Computed values

1. scheelite SrWO4 (I41/a): r²SCAN for the defects, against the other code's G0W0 band edges p-type Fermi-level pinning energy relative to the G₀W₀ valence band maximum 1.82 eV, n-type doping limit below the G0W0 CBM 1.00 eV
2. LiSiB (P63mc): r²SCAN for the defects, against the other code's G0W0 band edges p-type Fermi-level pinning energy relative to the G₀W₀ valence band maximum -0.64 eV, n-type doping limit below the G0W0 CBM 1.09 eV